Calculated properties

HISS predicts that interstitial H near the interface of nitrided SiO2 on 4H-SiC(11-20) (3.8 Å into the amorphous SiO2 from interface 2, bonded to 1 N at charge +1, bonded to 1 Si at charge -1, Fermi level at the VBM of 4H-SiC, against H2 molecules) (remark: one site in one model; its depth differs with its charge; not checked against measurements) has a formation energy of the defect with charge q = +1 of -1.69 eV.